DFT results

## Cd2SSe, sheet
WC results
calculated smallest direct gap: 1.751 eV

## BaSbS2F in P21/c
rVV10 results
calculated smallest direct gap: 1.634 eV

## orthorhombic B8P6SbAs in Amm2, under uniaxial strain of -3.6% in the [001] direction, other dimensions fixed
DD-RSH-CAM results
calculated smallest direct gap: 1.420 eV

## monoclinic HgCN2 in P21/c, -1% equibiaxial strain in (001)
DFT-HSE06 results
calculated smallest direct gap: 3.279 eV
median energy of the optical transitions: 7.726 eV